First-principles data

| Formula | Space group | Case | Method | Surface energy [J/m²] |
|---|---|---|---|---|
| Ag2GeSTe2 | Cmc21, #36 | (010) slab, t_film = 3.6 Å | HSE06 | 0.14 |